First-principles data

Task: estimate the HSE06@PBE result for the (11-20) facet of CuPt-ordered In2PAs (R3m, No. 160) (8.5 Å film).
Answer: ionization potential 5.39 eV

Q: What does PBEsol give for Bi2Ti2Sr2OF2 (I4/mmm, No. 139)?
A: The DOS within ~0.2 eV of E_F is 0.388 states/eV per atom.

Q: What does PBEsol give for the (100) facet of CuIr2La2 (Immm, No. 71) (8.6 Å film)?
A: The calculated band gap is 0.00 eV.

Task: estimate the HSE06 result for Sb substituting for Ge (site 1 of 3) in a sheet of Ge4SSe3 (1 in 16) (remark: doubtful: the k-mesh, or the interpolation on it, may be too coarse).
Answer: work function 3.35 eV

Q: What does PBEsol give for a (11-20) film of In4NP3 (about 10 Å thick)?
A: The electron affinity is 4.59 eV.

Q: What does PBEsol give for BeAg2Cl4 (I-42m)?
A: The V/N is 24.7 Å3/atom.

Task: estimate the HSE06 result for nitrogen-site carbon (CN) (site 2 of 2) in In6N2P3As (P3m1, No. 156) (1 in 8) (remark: doubtful).
Answer: net spin magnetisation per cell 0.500 μ_B and largest local magnetic moment (spin contribution) 0.056 μ_B

Q: What does HSE06 give for PdRb2Br2ClI (Amm2, No. 38)?
A: The average distance from Br to the nearest atom is 2.453 angstrom.

Task: estimate the r²SCAN+SOC result for Ta substituting for Sr in SrYZn2Ga2 (C2/m) (1 in 4).
Answer: DOS within ~0.4 eV of E_F 0.316 states/eV per atom

Task: estimate the WC result for Li2ZnSiS2Te2 (C2) (remark: doubtful).
Answer: CBM effective mass 0.32 m_0

Q: What does LDA give for the (100) facet of CuZr8 (I4/mmm, No. 139) (18.9 Å film) (remark: doubtful: it includes the strain energy of another functional's geometry)?
A: The specific surface energy is 1.98 J/m2.

Q: What does r²SCAN give for chromium-site zinc (ZnCr) in MoSi2-type AlCr2 (1 in 18)?
A: The DOS within ~0.4 eV of E_F is 0.688 states/eV per atom.

Task: estimate the rVV10 result for germanium-site antimony (SbGe) in SnGeO3 (P21/c, No. 14) (1 in 8).
Answer: a 6.577 angstrom, b lattice parameter 9.009 angstrom, c lattice constant 6.104 angstrom, average distance from the impurity site to the 4 nearest atoms 2.058 angstrom and change in average atomic volume 0.135 %

Task: estimate the r²SCAN result for the (11-20) surface of SrCaF2 (R-3m) (12.3 Å film).
Answer: average distance from each atom to its closest neighbor 2.302 angstrom, height difference between the highest and lowest nuclei in the film 10.27 angstrom and shortest nearest-neighbor distance 2.200 angstrom

Q: What does GW (G₀W₀@r²SCAN) give for bismuth-site arsenic (AsBi) in Bi2Sr3Se6 (R-3m, No. 166) (1 in 6)?
A: The calculated largest energy gap near the Fermi level is 1.195 eV and the calculated electronic gap between occupied and empty levels is 1.195 eV.

Q: What does PBEsol give for Mo3Cr3ZrP4 (P-6m2, No. 187)?
A: The crystallographic density D_x is 7.343 g/cm^3, the average distance from each atom to its closest neighbor is 2.403 angstrom, the a is 7.345 angstrom, the c lattice constant is 3.189 angstrom, the mean bond length at the Cr site for 4-fold coordination is 2.357 angstrom and the mean bond length at the Mo site for 4-fold coordination is 2.399 angstrom.

Q: What does LDA give for a two-dimensional (2D) nanosheet of SnGeSb4Te8 (Pm, No. 6) (1 layer) (remark: doubtful: it includes the strain energy of another functional's geometry)?
A: The formation energy is -0.04 eV atom⁻¹.

Task: estimate the r²SCAN result for Br substituting for I (next to 6 Ca) in SrCaNI (P-6m2) (1 in 8).
Answer: a 3.895 angstrom, c lattice constant 14.95 angstrom, average distance from the impurity site to the 6 nearest atoms 3.235 angstrom and change in average atomic volume -1.144 %

Q: What does r²SCAN+D3(BJ) give for the (11-20) surface of V4ZnAlC2 (P-6m2) (4.3 Å film) (remark: doubtful: it includes the strain energy of another functional's geometry)?
A: The specific surface energy is 3.06 J/m2.

Q: What does rVV10 give for ZnSnSe2 (P63mc, No. 186)?
A: The lowest ω_opt(Γ) (< 0 if imaginary) is 14.56 cm⁻¹.

Q: What does HSE06 give for a neutral missing gallium atom (VGa) (site 3 of 3) in AlGaAs2 (Pm, No. 6) (48-atom cell, from the pure elements) (remark: doubtful: it includes the strain energy of another functional's geometry)?
A: The E_form is 4.74 eV.

Task: estimate the LDA result for a neutral missing tellurium atom (VTe) (site 3 of 4) in Ga5CuTe8 (C2, No. 5) (42-atom cell, from the pure elements) (remark: doubtful: it includes the strain energy of another functional's geometry).
Answer: E_form 2.06 eV

Q: What does PBEsol give for the (010) facet of MoW4Nb (Amm2, No. 38) (6.3 Å film) (remark: doubtful: the cells may differ in a second way, such as a distortion that only some of them made, so their differences needn't come from the stated change)?
A: The work function is 4.15 eV.

Q: What does PBEsol give for Pb substituting for Mg in Mg2Pd5Al (Pbam) (1 in 8)?
A: The DOS within ~0.4 eV of E_F is 0.239 states/eV per atom.